compound & system & functional & remark & transition level above valence band of Ge (+1/0) [eV] & transition level below conduction band of Ge (+1/0) [eV] & transition level above valence band of amorphous GeO2 (+1/0) [eV] & transition level below conduction band of amorphous GeO2 (+1/0) [eV] \\
\hline
H_i in the interfacial region of GeO2 on Ge(001) & amorphous GeO2 layer, 0.3 Å away from interface 2, bonded to 1 oxygen atom(s) when the charge is +1 and 1 when it is -1 & DFT-HSE06 & one site in one model; one charge is only metastable; the H stays a proton, with its electrons on the stack's own atoms; this method missed its lab check & 0.86 & -0.20 & 4.04 & 1.15 \\